First-principles data

diamond-cubic germanium (space group Fd-3m), C_Ge-F_i associate, at the measured lattice, charge +1, atom: Ge with 1 F at 1.88 Å, 1 C at 2.03 Å and 2 Ge at 2.49 Å, 1.9 Å from the defect by r²SCAN ΔSCF (remark: such values missed their lab check; one k-point can split like atoms by about 0.3 eV) => Ge 2p XPS chemical shift relative to the defect-free host 1.30 eV, initial-state Ge 2p binding-energy shift with respect to the pristine crystal 1.06 eV, core-hole screening component of the germanium 2p XPS chemical shift vs. the defect-free crystal 0.24 eV
attack of F⁻ in water that cleaves the Si–N bond at the Si(NH2)-NH corner of a Si4(NH)6 cage (a model of silicon nitride with the other corners H-capped), 3 further explicit waters, etchant at 1 mol/L, associative path by r²SCAN-D4/SMD//B3LYP-D4 (remark: this method missed its lab check; the change with temperature is unreliable; ωB97M-V's Si-N barriers are far below those from measured etch rates) => log10 of the reaction rate per bond in 1/s from the Eyring equation at 80 °C with 1 M etchant 3.6
gas-phase dissociation Sn(OH)(OiPr)⁻ → Sn(OiPr) + OH⁻ by ωB97M-V//ωB97X-D3(BJ) (remark: not checked against measurements) => dissociation energy at 0 K 3.00 eV
Si(110) covered by a monolayer of hydrogen (one atom bound to each uppermost Si), reaction Si-H* + SiH3Cl → Si-SiH3* + HCl, 1.25 nm² cell, gas at 10 Pa by transition-state theory on ωB97M-V//r²SCAN+rVV10 (remark: r2SCAN+rVV10 missed its lab check on sticking probabilities; with estimated vibrations) => log10 k_fwd (k_fwd in s⁻¹, adsorbed reactant) at 250 °C -12.8
low-density a-InGaZnO4 (ρ = 5.24 g/cm³), O atom (bonded to 2 In and 1 Ga at 1.79 to 2.11 Å), defect-free, quenched sample 4 by LAK on r²SCAN geometries (remark: such values missed their lab check; a learned potential made the glass) => ¹⁷O NMR quadrupolar coupling parameter C_Q 5.28 MHz
MoCl5 adsorbed on Mo(110) precovered with 14.3 Zn per nm², 1.12 nm² cell by r²SCAN+rVV10//rev-vdW-DF2 (remark: the same calculation in rev-vdW-DF2 missed its lab check on clean surfaces) => adsorption energy E_ads (negative = bound) -3.85 eV
amorphous Ga2O3, Ga atom (neighbours O at 1.85, 1.86, 1.87 and 1.96 Å; nearest metal Ga at 3.03 Å; 2.27 Å from the defect) at an O vacancy (charge +1; the missing O was bonded to 3 Ga; nearest metals Ga at 1.7 Å, Ga at 2.3 Å, Ga at 3.1 Å, Ga at 3.3 Å and Ga at 3.6 Å) by LAK on r²SCAN geometries (remark: a learned potential made the glass; this form is never the stable one in HSE06) => atomic s spin population ρ_s in the PAW sphere -0.002 electrons, p component of the local spin magnetization in the PAW sphere 0.000 electrons, d-orbital spin population in the atom's PAW sphere 0.006 electrons
the aqueous equilibrium [TiCl(H2O)5]³⁺ + Cl⁻ ⇌ [TiCl2(H2O)4]²⁺ + H2O by LC-ωPBE-D3(BJ)/SMD//B3LYP-D4 with no outer waters (remark: the same calculation in ωB97M-V/SMD missed its lab check; the method's mean absolute error on like measurements is 8.8 log units) => decadic logarithm of the complexation constant at 25 °C 17.4
zinc-blende ZnSe (space group F-43m), interstitial Cr by HSE => d_NN(Cr–Se) at q = +2 2.68 angstrom, d_NN(Cr–Se) at q = +1 2.54 angstrom
amorphous phase of In-Ga-Zn-O with 1:1:2 cation stoichiometry, In atom (neighbours O at 2.07, 2.10, 2.13, 2.15 and 2.38 Å; nearest metal Ga at 3.10 Å), defect-free, quenched sample 3 by r²SCAN ΔSCF (remark: not checked against measurements; a learned potential made the glass) => In 3d binding energy relative to the average for indium in the defect-free film 0.10 eV
reaction Ti(N(CH3)2)3* → Ti(N(CH3)2)2* + N(CH3)2* on Si-terminated C54-TiSi2(111) by harmonic transition-state theory on r²SCAN+rVV10//rev-vdW-DF2 (remark: the same calculation in rev-vdW-DF2 missed its lab check on barriers; no saddle, as the path falls straight to the products) => log10 k_f(200 °C) in s⁻¹ 8.6, log10 k_f(300 °C) in s⁻¹ 9.3, log10 k_f(400 °C) in s⁻¹ 9.8, log10 of the backward rate constant in site⁻¹ s⁻¹ at 300 °C and unit coverages 6.9
an adlayer of MoCp on Mo/N-terminated β-Mo2N(001), 1.08 nm² cell by rev-vdW-DF2 (remark: a forced packing, past saturation) => Φ(θ = 5.6 nm⁻²) 3.96 eV, q_Bader per adsorbate (average, 5.6 nm⁻²) 0.07 e
the product complex of the gas-phase ligand exchange Al(CH3)3 + AlI3 → Al(CH3)2I + Al(CH3)I2, singlet by r²SCAN-D4//ωB97X-D3(BJ) (remark: not checked against measurements) => relative enthalpy ΔH at 298 K (isolated reactants taken as zero) -136.8 kJ/mol
Ir(111) surface with a 1/4 ML (2×2) oxygen overlayer in fcc hollow sites, Si atom (in CH3Cl2Si; bonded to C and 2 Cl, and to O of the surface) of reacted SiMeCl3 (split into CH3Cl2Si (on Ir and O) and Cl (on Ir)), coverage 0.98 per nm² by r²SCAN on r²SCAN+rVV10 geometries (remark: other products may be lower) => Si Bader charge (ground state) 2.92 e, Bader charge on Si in the core-hole state, including the charge of the hole 2.42 e, adsorbate's uptake of Bader electrons in response to core ionisation (overstates the charge transfer) 0.63
the reactant complex of the gas-phase reaction MoOCl4 + Si(O)(OSiH3)2 → MoO(OSiCl(OSiH3)2)Cl3, singlet; second reactant: a molecular model of a silanone, which is an Si=O; surface modeled: silica by PW6B95-D3(BJ)//ωB97X-D3(BJ) (remark: not checked against measurements) => relative enthalpy ΔH at 298 K (isolated reactants taken as zero) -74.5 kJ/mol
a free-standing (110) film of 10 cation layers cut from rock salt (Fm-3m) MgO, 2×2 cell, with 2 × (O replaced by NH) on each face per 50 Å² cell by LDA on r²SCAN+rVV10 geometries (remark: not checked against measurements) => surface energy per unit area (mean of both faces, relative to the crystal and free NH3 and H2O at 0 K) 3.30 J/m², energy relative to the bulk rock salt (Fm-3m) phase and free NH3 and H2O at 0 K 510.3 meV per cation, E(products) − E(reactants) per O replaced by NH when the bare slab reacts with NH3 and liberates H2O 1.156 eV
In-Ga-O in the amorphous phase (In:Ga at. ratio 1:1), O atom (bonded to 2 In and 1 Ga; 3.29 Å from the defect) at interstitial H (charge -1; as a hydroxyl; nearest metals Ga at 2.5 Å, In at 2.6 Å, In at 2.8 Å, In at 2.9 Å and In at 3.0 Å) by r²SCAN (remark: not checked against measurements; a learned potential made the glass; metals trap two of the electrons, and in HSE06 such forms are almost never as stable as charge +1; includes a lasting rearrangement of the glass; without the cell's charged background, about 0.2 eV higher per unit of positive charge; with the core hole its sign may differ) => ΔE_B(O 1s, initial state) with respect to the pristine-film O average -0.81 eV, initial-state O 1s core-level binding energy shift relative to the same atom in the defect-free structure 0.00 eV
reaction of SiHCl3 with N2H4 to form SiCl3NHNH2 and H2 in the gas phase by ωB97M-V//ωB97X-D3(BJ) (remark: this method missed its lab check on activation energies) => enthalpy of the singlet transition state relative to the separated reactants at 298 K 134.2 kJ/mol
single Mo_Si defect 4.4 Å beneath the Si-terminated t-WSi2(112) surface by BEEF-vdW on rescaled rev-vdW-DF2 geometries (remark: the same calculation in rev-vdW-DF2 missed its lab check on pure metals) => substitution energy E_sub (Mo on the Si site, elemental solid reference states) 2.07 eV
fluorine interstitial defect in a-In-Zn-O, In/Zn = 1/5, charge -1, as a fluoride ion, with F bonded to Zn at 2.07 Å, Zn at 2.10 Å, Zn at 2.31 Å by r²SCAN (remark: a learned potential made the glass) => harmonic wavenumber of the highest localised defect vibration (host immobilised) 358 cm⁻¹, atoms-in-molecules (AIM) charge on that fluorine atom -0.81 e
anatase TiO2 with 2 Er for Ti and 1 O vacancy in 8 formula units, lowest arrangement found, stress-free, space group P1 by DD-PBE0 on r²SCAN+rVV10 geometries (remark: not checked against measurements; the anatase cell is probably only metastable; the anatase cell is partly reconstructed; 4f levels left out) => computed E_gap 4.67 eV
polar orthorhombic (Pca21) Hf0.5Zr0.5O2 with Y on 6.25% of the cation sites and compensating vacancies on 1.56% of the O sites, (001) film at +1% biaxial strain, one quasi-random Hf15Zr15Y2O63 cell by r²SCAN (remark: not checked against measurements) => average clamped static dielectric constant 24.7, through-thickness static dielectric constant at fixed strain 26.2, tr(ε_∞)/3 4.79, κ along the long axis a (static, fixed strain) 21.0, strain-clamped static dielectric constant ε_bb 26.9, static k value along the polar c axis at fixed strain 26.2
Au cluster with 5 atoms on Ag(111), unreacted with the surface by r²SCAN+rVV10 (remark: this method missed its lab check; a larger cell may hold a lower, longer shape) => energy of the heaped or upright form less the flat-lying form 0.42 eV
amorphous HfO2 with 6.7 OH per nm², reaction O-[C3H9Si]* + Hf(MeCp)2Me2 → O-Hf(MeCp)2Me* + [C3H9Si]Me (Hf(MeCp)2Me2 = dimethylbis(methylcyclopentadienyl)hafnium) at a full inhibitor layer of (dimethylamino)trimethylsilane (bound by SiMe3(NMe2) + H* → SiC3H9* + C2H7N; 2.5 per nm²), 1.19 nm² cell, gas at 10 Pa by transition-state theory on rev-vdW-DF2//r²SCAN+rVV10 (remark: not checked against measurements; from a constrained structure, not a true saddle; one patch of a glass that a learned potential made; the final products' energy is unknown; with estimated vibrations) => log10 of the net rate per site in s⁻¹ at 150 °C, for this reaction in the absence of competing ones -41.4, log10 of the net rate per site in s⁻¹ at 250 °C, for this reaction in the absence of competing ones -34.1, log10 of the net rate per site in s⁻¹ at 350 °C, for this reaction in the absence of competing ones -29.1
tetragonal HfO2 in P42/nmc with Ta at 12.5% of the cation sites and cation vacancies at 3.12% of the cation sites for charge neutrality, stress-free, one quasi-random Hf27Ta4O64 cell by r²SCAN+rVV10 (remark: this method missed its lab check; the tetragonal cell is distorted, and is tetragonal only on average) => energy relative to the polar orthorhombic Pca2_1 phase 48.4 meV per formula unit
TaPt3 (space group Pmmn), r2SCAN structure, axes a < c < b by LAK => ballistic-limit conductance per cross-sectional area, current crossing the (001) plane 0.280 ×10¹⁵ S/m², ballistic-limit conductance per cross-sectional area, current crossing the (100) plane 0.535 ×10¹⁵ S/m², ballistic-limit conductance per cross-sectional area, current crossing the (010) plane 0.542 ×10¹⁵ S/m², ballistic-limit conductance per cross-sectional area, current crossing the (110) plane 0.514 ×10¹⁵ S/m², ballistic-limit conductance per cross-sectional area, current crossing the (101) plane 0.465 ×10¹⁵ S/m², ballistic-limit conductance per cross-sectional area, current crossing the (011) plane 0.429 ×10¹⁵ S/m²
the reaction CHCHCHCHCHO* + O* → CHCHCCHCHO* + OH* on Ru(0001) by harmonic transition-state theory on RPBE//rev-vdW-DF2 => log10 of the forward rate constant in s⁻¹ at 200 °C, per site at unit coverages -1.4, log10 of the forward rate constant in s⁻¹ at 300 °C, per site at unit coverages 1.2, log10 of the forward rate constant in s⁻¹ at 400 °C, per site at unit coverages 3.0, log10 of the backward rate constant in site⁻¹ s⁻¹ at 300 °C and unit coverages 3.9
gas-phase adduct of RhCl(PF3)2 with CH3CH2I preceding oxidative addition to form Rh(C2H5)ClI(PF3)2, singlet by ωB97X-D3(BJ) => interatomic distance R(C-I) for the bond cleaved during the reaction 2.13 angstrom, Mayer bond order (MBO) of the C–I bond cleaved during the reaction 0.99, Rh-C internuclear distance for the bond formed in going from reactants to products 3.79 angstrom, Rh-C Mayer bond order (bond formed by the reaction) 0.00, Rh-I internuclear distance for the bond formed in going from reactants to products 2.65 angstrom, Rh-I Mayer bond order (bond formed by the reaction) 0.55
gas-phase dissociative electron attachment e⁻ + Hdmae → dmae + H⁻, parent molecule: 2-dimethylaminoethanol, dmae: 2-dimethylaminoethoxyl radical by PBE0-D3(BJ)//ωB97X-D3(BJ) (remark: not checked against measurements) => 0 K thermochemical threshold energy 3.59 eV
the reaction Rh(cod)(Cp)* → Rh(Cp)* + cod* on Rh(111), cod: 1,5-cyclooctadiene by rev-vdW-DF2 (remark: this method missed its lab check; DFT didn't follow the whole path) => E_a from the adsorbed reactant 1.72 eV, transition-state energy relative to the gas-phase reactant 0.18 eV
electron-impact ion-pair formation from gas-phase Sn(SiH3)2 yielding Sn(SiH3)⁺ and SiH3⁻ by CCSD(T)//ωB97X-D3(BJ) (remark: not checked against measurements) => 0 K thermochemical threshold energy 7.96 eV
gas-phase dissociation Rh(OMe)2 → Rh(OMe) + OCH3 by B2GP-PLYP-D3(BJ)//ωB97X-D3(BJ) (remark: not checked against measurements) => bond dissociation energy (BDE) at 0 K 3.07 eV